Calculated properties

Task: estimate the r2SCAN result for BaCuNi₂ (R3̄m, #166).
Answer: average atomic basin volume of barium from Bader analysis 28.2 Å³, average atomic basin volume of nickel from Bader analysis 16.6 Å³ and average atomic basin volume of copper from Bader analysis 17.7 Å³